DFT results

- bare Si(100), with buckled dimers (p(2×2)), one impact of a neutral 25 eV Xe atom, incident along the normal, on a line that passes 1.79 Å from Si at the top and 0.84 Å from Si 1.4 Å below the top, slab at 0 K: r²SCAN molecular dynamics (remark: one trajectory, not a mean) maximum depth d_max of Xe below the topmost host atom (negative above it) 2.75 Å, minimum projectile–Si separation during the impact 2.25 Å, max. recoil energy (target Si atoms) 2.71 eV